DFT results

intermetallic ScRhPtPd in No. 47
functional: r2SCAN
lattice constant a: 3.925 Å
lattice constant b: 3.934 Å
lattice constant c: 3.987 Å
density: 12.12 g/cm³
mean distance to the nearest neighbour: 2.778 Å

ScHfNi2 in Cmmm
functional: r2SCAN
lattice constant a: 6.300 Å
lattice constant b: 6.347 Å
lattice constant c: 3.137 Å
density: 9.023 g/cm³
mean distance to the nearest neighbour: 2.731 Å
mean distance from Hf to its 14 nearest neighbours: 2.912 Å

Al<sub>3</sub>PSb<sub>2</sub> in No. 156, at p = 3 GPa
functional: PBEsol
lattice constant a: 4.123 Å
lattice constant c: 10.15 Å
density: 3.952 g/cm³
mean distance to the nearest neighbour: 2.478 Å
shortest distance from Sb to its first shell of neighbours: 2.573 Å
longest distance from Sb to its first shell of neighbours: 2.618 Å

RbBrF<sub>2</sub> in No. 166, -1.5% (0001) biaxial strain
functional: r2SCAN
lattice constant a: 4.547 Å
lattice constant c: 17.93 Å
density: 3.156 g/cm³
mean distance to the nearest neighbour: 2.186 Å
shortest distance from Rb to its first shell of neighbours: 2.813 Å
longest distance from Rb to its first shell of neighbours: 2.813 Å